Simulation summary

Within DFT (PBEsol), phosphorus diffusing through bulk copper (remark: the same calculation in r2SCAN missed its lab check) is found to have an energy barrier for migration of the pair formed by P on a Cu site and a Cu vacancy of 0.63 eV and a migration barrier of the P interstitial or interstitialcy of 0.64 eV.